DFT results

Task: estimate the HSE06 result for the niobium–oxygen complex (Nb_Hf–O_i) in monoclinic hafnium oxide (charge 0, spin 1/2, about C1 symmetry, nucleus: Hf with 7 O at 2.05 to 2.26 Å, 3.12 Å from the atom with the most spin) (remark: this charge is never the stable one; the isotropic part lacks core polarization).
Answer: ¹⁷⁷Hf A-tensor eigenvalue of smallest magnitude -10.1 MHz, ¹⁷⁷Hf A-tensor eigenvalue of intermediate magnitude -10.4 MHz and ¹⁷⁷Hf HFC principal value Aii (greatest in magnitude) -11.3 MHz